DFT results

[band alignment in G0W0 (on r²SCAN's bands)] Pb2O3 [Pmn21], (010) surface: G0W0 ionization potential = 5.87 eV, EA (G0W0) = 3.83 eV